DFT results

| Crystal | Symmetry | Theory | Remark | Deintercalation potential of the least strongly bound Li atom [V] | Binding energy Eb of the least strongly bound lithium atom [eV] |
|---|---|---|---|---|---|
| Li6Er(BO3)3 | P21/c | DFT (r2SCAN) | may include the filling of a band | 4.68 | 4.68 |